{"formula": "am-InGaZnO4", "case": "O atom (bonded to 1 In and 2 Zn; 3.70 Å from the defect) at an O vacancy holding one H (charge -1; as H on metal; the missing O was bonded to 2 In, 1 Ga and 1 Zn; nearest metals In at 1.8 Å, Zn at 1.9 Å, Ga at 2.3 Å, In at 2.6 Å and Zn at 3.0 Å)", "xc": "r2SCAN", "remark": "such values missed their lab check; a learned potential made the glass; it may ionize in a larger cell; metals trap two of the electrons, and in HSE06 such forms are almost never as stable as charge +1", "quadrupole coupling C_Q of ¹⁷O [MHz]": 2.65, "field-gradient asymmetry η": 0.59}
{"formula": "amorphous In-Ga-Zn oxide (In:Ga:Zn = 2:1:3)", "case": "O atom (bonded to 1 In, 1 Ga and 2 Zn; 2.50 Å from the defect) at an O vacancy holding two H (charge +2; as one H on metal and a hydroxyl; the missing O was bonded to 3 In and 1 Zn; nearest metals In at 2.1 Å, In at 2.1 Å, Zn at 2.5 Å, In at 2.6 Å and Zn at 3.2 Å)", "xc": "r2SCAN", "remark": "such values missed their lab check; a learned potential made the glass", "quadrupole coupling C_Q of ¹⁷O [MHz]": -1.97, "field-gradient asymmetry η": 0.84}
{"formula": "amorphous ternary oxide containing indium and zinc in a mole ratio of 1 to 2", "case": "O atom (bonded to 1 In and 3 Zn; 2.83 Å from the defect) at interstitial H (charge -1; as a hydroxyl; nearest metals Zn at 2.2 Å, Zn at 2.2 Å, Zn at 2.6 Å, In at 2.7 Å and In at 2.9 Å)", "xc": "r2SCAN", "remark": "such values missed their lab check; a learned potential made the glass; it may ionize in a larger cell; metals trap two of the electrons, and in HSE06 such forms are almost never as stable as charge +1", "quadrupole coupling C_Q of ¹⁷O [MHz]": -0.88, "field-gradient asymmetry η": 0.66}
{"formula": "amorphous ternary oxide containing gallium and zinc in a mole ratio of 2 to 1", "case": "O atom (bonded to 3 Ga; 2.64 Å from the defect) (the lower in coupling of 2 such) at an O vacancy holding one H (charge +1; as H on metal; the missing O was bonded to 2 Ga and 1 Zn; nearest metals Zn at 1.7 Å, Ga at 1.8 Å, Ga at 3.1 Å, Ga at 3.3 Å and Ga at 3.3 Å)", "xc": "LAK on r2SCAN geometries", "remark": "such values missed their lab check; a learned potential made the glass", "quadrupole coupling C_Q of ¹⁷O [MHz]": 4.26}
{"formula": "amorphous ternary oxide containing indium and zinc in a mole ratio of 5 to 1", "case": "O atom (bonded to 3 In; 3.75 Å from the defect) at an O vacancy (charge 0; the missing O was bonded to 2 In and 2 Zn; nearest metals In at 1.6 Å, Zn at 1.9 Å, In at 2.2 Å, Zn at 2.7 Å and In at 3.8 Å)", "xc": "LAK on r2SCAN geometries", "remark": "such values missed their lab check; a learned potential made the glass; it may ionize in a larger cell", "quadrupole coupling C_Q of ¹⁷O [MHz]": 2.69}
{"formula": "amorphous In-Ga-Zn oxide (In:Ga:Zn = 3:1:1)", "case": "O atom (bonded to 1 In and 1 Ga; 2.41 Å from the defect) at interstitial H (charge +1; as a hydroxyl; nearest metals In at 2.5 Å, Ga at 2.6 Å, In at 2.7 Å, In at 2.7 Å and In at 2.7 Å)", "xc": "r2SCAN", "remark": "such values missed their lab check; a learned potential made the glass", "quadrupole coupling C_Q of ¹⁷O [MHz]": 4.69, "field-gradient asymmetry η": 0.68}
{"formula": "amorphous ternary oxide containing gallium and zinc in a mole ratio of 5 to 1", "case": "O atom (bonded to 3 Ga; 3.52 Å from the defect) at an O vacancy holding one H (charge -1; as H on metal; the missing O was bonded to 3 Ga; nearest metals Ga at 1.6 Å, Ga at 1.7 Å, Ga at 2.2 Å, Ga at 3.2 Å and Ga at 3.3 Å)", "xc": "r2SCAN", "remark": "such values missed their lab check; a learned potential made the glass; metals trap two of the electrons", "quadrupole coupling C_Q of ¹⁷O [MHz]": 6.02, "field-gradient asymmetry η": 0.51}
{"formula": "am-In2O3", "case": "O atom (bonded to 4 In; 2.90 Å from the defect) at an O vacancy (charge +2; the missing O was bonded to 3 In; nearest metals In at 2.3 Å, In at 2.3 Å, In at 2.6 Å, In at 3.0 Å and In at 3.5 Å)", "xc": "HSE06 on r2SCAN geometries", "remark": "such values missed their lab check; a learned potential made the glass; includes a lasting rearrangement of the glass", "quadrupole coupling C_Q of ¹⁷O [MHz]": -2.93}
{"formula": "amorphous ternary oxide containing indium and gallium in a mole ratio of 1 to 5", "case": "O atom (bonded to 3 Ga; 2.99 Å from the defect) at an O vacancy (charge 0; the missing O was bonded to 3 Ga; nearest metals Ga at 1.4 Å, Ga at 1.6 Å, Ga at 2.8 Å, Ga at 3.2 Å and Ga at 3.4 Å)", "xc": "r2SCAN", "remark": "such values missed their lab check; a learned potential made the glass", "quadrupole coupling C_Q of ¹⁷O [MHz]": 6.59, "field-gradient asymmetry η": 0.15}
{"formula": "amorphous In-Ga-Zn oxide (In:Ga:Zn = 2:1:2)", "case": "O atom (bonded to 1 In, 2 Ga and 1 Zn; 2.92 Å from the defect) at an O vacancy holding one H (charge +1; as H on metal; the missing O was bonded to 1 In, 1 Ga and 1 Zn; nearest metals Ga at 1.7 Å, In at 2.3 Å, Zn at 2.4 Å, In at 3.3 Å and Zn at 3.3 Å)", "xc": "r2SCAN", "remark": "such values missed their lab check; a learned potential made the glass", "quadrupole coupling C_Q of ¹⁷O [MHz]": 1.32, "field-gradient asymmetry η": 0.65}
{"formula": "In-Ga-Zn oxide (amorphous, 5:1:3 metal atomic ratio)", "case": "O atom (bonded to 2 In and 2 Zn at 1.93 to 2.30 Å), quenched sample no. 6, free of defects", "xc": "HSE06 on r2SCAN geometries", "remark": "such values missed their lab check; a learned potential made the glass", "quadrupole coupling C_Q of ¹⁷O [MHz]": 2.75}
{"formula": "In-Ga-Zn oxide (amorphous, 5:1:6 metal atomic ratio)", "case": "O atom (bonded to 2 In and 2 Zn; 3.25 Å from the defect) at an O vacancy (charge 0; the missing O was bonded to 1 In, 1 Ga and 2 Zn; nearest metals Ga at 1.4 Å, Zn at 1.6 Å, Zn at 1.7 Å, In at 2.7 Å and Zn at 3.3 Å)", "xc": "r2SCAN", "remark": "such values missed their lab check; a learned potential made the glass", "quadrupole coupling C_Q of ¹⁷O [MHz]": 3.54, "field-gradient asymmetry η": 0.76}